Simulation summary

| formula | symmetry | case | theory | 50% thermal conductivity accumulation frequency [cm⁻¹] | 90% thermal conductivity accumulation frequency [cm⁻¹] |
|---|---|---|---|---|---|
| AlGaBiSe₄ | #126 | at 300 K | r2SCAN+rVV10 | 25 | 130 |